First-principles data

- CoSbSe (space group Pmn21): r²SCAN formation energy -0.30 eV/atom
- CaMnSi (calcium manganese silicide) (space group No. 129): r²SCAN formation energy -0.52 eV/atom
- Li₃Ni₃FeO₈ (lithium nickel iron oxide) (space group No. 12): r2SCAN+U formation energy -1.47 eV/atom
- orthorhombic yttrium nickelate: r²SCAN formation energy -2.52 eV/atom
- TlAlO₂ (thallium aluminum oxide) (space group No. 198): HSE formation energy -2.16 eV/atom
- magnesium molybdate (space group No. 216): r²SCAN formation energy -2.42 eV/atom [expt.: MgMoO4 (C2/m): formation enthalpy = -329.9 kcal/mol (298 K)]
- HfTeSe (space group P3m1): r2SCAN+D3 formation energy -1.26 eV/atom
- Cu₂In₂S₆Si (space group No. 9): r2SCANh formation energy -0.67 eV/atom
- Br₃Cl₉K₄Sb₂ (space group No. 2): HSEsol formation energy -1.36 eV/atom
- Rh-Ir-Pt compound Rh₂IrPt (space group No. 156): r²SCAN formation energy -0.01 eV/atom
- CsFe₂F₇ (cesium iron fluoride) (space group No. 63): r2SCAN+U formation energy -2.75 eV/atom
- MgIn2Te4 (space group I-4): HSEsol formation energy -0.60 eV/atom
- Fe-Co-Ir-Pd compound Fe₄Co₂IrPd (space group No. 123): r²SCAN formation energy -0.11 eV/atom
- Mg-Hg compound MgHg₂ (space group No. 62): GGA-PBE formation energy -0.14 eV/atom [expt.: MgHg2 (I4/mmm): formation enthalpy = -60.5 kJ/mol (298 K, Knudsen effusion mass spectrometry)]
- TaCoSi (tantalum cobalt silicide) (space group No. 63), non-spin-polarized: r²SCAN formation energy -0.58 eV/atom
- NaYPb (space group F-43m): r²SCAN formation energy -0.38 eV/atom
- tetragonal Ruddlesden-Popper Sr3Hf2O7 (space group I4/mmm): HSE06+D3 formation energy -3.43 eV/atom
- AsIn₂LiSe₂ (space group No. 119): r2SCAN+rVV10 formation energy -0.80 eV/atom
- NbOsB (niobium osmium boride) (space group No. 51): GGA-PBE formation energy -0.52 eV/atom
- KCuFe₂Se₄ (potassium copper iron selenide) (space group No. 3): r2SCAN+rVV10 formation energy -0.62 eV/atom
- Rb₃Mo₂Cl₉ (rubidium molybdenum chloride) (space group No. 160): r²SCAN formation energy -1.70 eV/atom
- K₂AuAlAs₂ (potassium gold aluminum arsenide) (space group No. 72): r²SCAN formation energy -0.62 eV/atom
- PSTh (space group No. 129): r2SCAN+rVV10 formation energy -1.79 eV/atom
- rorisite (calcium chlorofluoride) (space group No. 129): rev-vdW-DF2 formation energy -3.39 eV/atom